YSc3In2N6 in P-3m1, neutral Sc-on-In antisite, 36-atom cell, from the pure elements by DFT (r2SCAN) => ΔE_f -4.40 eV
CsPbInCl6 in P312 by DFT-PBEsol => calculated largest E_g near the Fermi energy 3.320 eV, calculated electronic gap between occupied and empty levels 3.320 eV
Y2Rh3Au in R-3m, Ni substituting for Au, 1 in 4 by r2SCAN+rVV10 => N(E) within ~0.4 eV of E_F 0.724 states/eV per atom
V4W3 in I4/mmm, neutral V-on-W antisite (8-fold site), 35-atom cell, V-rich by PET-MAD-S 1.6 (machine-learned potential) => ΔE_f 0.11 eV
Ti3AsSe3 in P63/m, (10-10) slab, thickness t = 8.5 Å by hybrid DFT (HSE06) (remark: doubtful: it includes the strain energy of another functional's geometry) => specific surface energy 0.90 J/m²
SrPtH4 in Immm, neutral Cu at an interstitial site, supercell of 36 atoms by WC (remark: doubtful) => cell spin magnetic moment 0.001 μB, maximum atom-resolved spin moment 0.000 μB
Ga2Al6As5Sb3 in Cm, neutral Sb monovacancy (site 2 of 3), supercell of 48 atoms by DFT (LDA) (remark: doubtful) => cell spin magnetic moment 0.100 μB, maximum atom-resolved spin moment 0.013 μB
SrIr2GaSn in Cmme by hybrid DFT (HSE06) => N(E) within ~0.4 eV of E_F 0.334 states/eV per atom
RbKCdO2 in I4mm, (110) slab, thickness t = 5.6 Å by SOGGA => ionization potential (IP) 3.82 eV
CsYbS2 in P63/mmc, P substituting for S, 1 in 16 by HSEsol => N(E) within ~0.4 eV of E_F 0.590 states/eV per atom
Ti6CoIn2 in P-62m, Pb on the In site, 1 of 6 replaced by DFT (LDA) => N(E) within ~0.4 eV of E_F 1.316 states/eV per atom
Ti2Co2Cu in P4/mbm by PET-OMat-S (machine-learned potential) (remark: without LO-TO splitting) => highest-frequency Γ mode without LO–TO splitting 295 cm-1
Ti3Cu2Al in P4/mmm, neutral H interstitial, 24-atom cell, from the pure elements by PET-MAD-S 1.6 (machine-learned potential) => ΔE_f -0.24 eV
HfAgZn in I4mm by DFT-PBEsol => N(E) within ~0.2 eV of E_F 0.794 states/eV per atom, mean magnitude of the group velocity on the Fermi surface 4.634 10⁵ m/s, G_Hill 35.77 GPa, Hill-averaged Young's modulus 97.73 GPa, C11 135.6 GPa, C12 114.0 GPa
MgAgInSe2S in Cm by DFT-PBEsol => E_form -0.66 eV/atom
Ag3SeF2 in Immm, (010) slab, thickness t = 10.3 Å by hybrid DFT (HSE06) => calculated E_g 0.00 eV